[GGA-PBEsol] TaNbMo6 (space group P4/mmm, No. 123), neutral antisite Nb on the Mo sublattice (Nb_Mo) (site 3 of 3), 32-atom host supercell: density of electronic states g(E) within roughly 0.4 eV on either side of the Fermi level = 0.541 states/eV per atom
[r²SCAN] Ti5NbAl2C4 (space group P-3m1, No. 164): density of electronic states g(E) within roughly 0.4 eV on either side of the Fermi level = 0.320 states/eV per atom
[r²SCAN] RbDyO2 (space group R-3m, No. 166), (11-20) surface plane, t_film = 3.5 Å: largest local spin magnetic moment μ_spin = 4.860 Bohr magnetons
[evGW0@PBEsol] HfSn3O8 (space group Cm, No. 8), neutral O self-interstitial (O_i), 36-atom host supercell: calculated maximum gap around the Fermi energy = 4.289 eV, calculated energy of the lowest unoccupied state relative to the highest occupied state = 4.289 eV
[r²SCAN] TaNi6Ga (space group P-6m2, No. 187), neutral Ni monovacancy (V_Ni) (site 1 of 2), 24-atom simulation cell, with respect to the elemental phases: energy of formation = 1.62 eV
[GGA-PBEsol] BeZn2Te3 (space group P3m1), (11-20) surface, 8.4 Å film: calculated band-gap energy = 1.89 eV
[r²SCAN] EuAu2Ge2 (space group I4/mmm), (100) surface, 4.4 Å film: magnetic moment per atom = 1.43 μ_B/atom
[GGA-PBEsol] CaMgGe (space group Pnma, No. 62), (001) surface plane, t_film = 4.1 Å: electron affinity = 2.32 eV